crystal & case & method & remark & result \\
\hline
α-Ga2O3 (R-3c) with Mo on 6.25% of the Ga sites (2.6×10²¹ cm⁻³) & periodic array of neutral dopants, at the undoped r2SCAN lattice, no spin-orbit coupling & HSE06 on r2SCAN geometries & not checked against measurements; other states lie between the host-like edges & calculated Eg(doped) − Eg(undoped), taken between host-like band edges 0.292 eV; calculated E_LUMO − E_HOMO of the doped cell over the sampled k-points 1.971 eV \\
homogeneous gas-phase protolytic reaction between SiCl(CH₃)(NH₂)₂ and NH₃ producing SiCl(NH₂)₃ and CH₄ & - & transition-state theory with Eckart tunneling on ωB97M-V//ωB97X-D3(BJ) & this method missed its lab check on rates & common logarithm of the limiting high-pressure reaction probability per collision at 100 °C -27.2; common logarithm of the limiting high-pressure reaction probability per collision at 200 °C -22.8; common logarithm of the limiting high-pressure reaction probability per collision at 300 °C -19.9; common logarithm of the limiting high-pressure reaction probability per collision at 400 °C -17.7 \\